Calculated properties

According to HSE06@PBE, a sheet of Bi2Se2Te (two layers, parallel, Se over Se) has an ionisation energy of 5.95 eV. At the DFT (PBEsol) level, TiNbRe2 in C2/m shows a density of electronic states g(E) within roughly 0.4 eV on either side of the Fermi level of 0.617 states/eV per atom. According to DFT (PBEsol), PtPdTe2SeS in Pm (2 + 2 superlattice) (remark: doubtful: it includes the strain energy of another functional's geometry) has a heat of formation of -0.33 eV/atom. According to DFT (r2SCAN), MnCo2Ni in P3m1, trigonal (remark: doubtful: it includes the strain energy of another functional's geometry) has a heat of formation of 0.17 eV/atom.